Q: What does transition-state theory on r²SCAN+rVV10 give for the reaction SiMe3(NHSiMe3) → hmds* + H* (by N-H scission, opening one of the surface's Si-N bonds; SiMe3(NHSiMe3) = hexamethyldisilazane) on amorphous Si₃N₄ surface with 4.3 NH₂ nm⁻² and 4.3 NH nm⁻² (A = 1.16 nm², P = 10 Pa) (remark: this method missed its lab check on sticking probabilities; its edge-sharing tetrahedra may be unusually reactive; one patch of a glass that a learned potential made; the saddle covers only part of the step; the slab has a lower form; with estimated vibrations)?
A: The log10 of the prefactor of the reaction from the adsorbed state in s⁻¹ (250 °C) is 9.8 and the log10 of the rate constant of the reaction from the adsorbed state in s⁻¹ (250 °C) is -9.3.